Simulation summary

Crystal & Symmetry & Method & Bulk modulus K [GPa] \\
\hline
tetragonal AsGa3N2 & I-4m2, No. 119 & PBEsol & 127 \\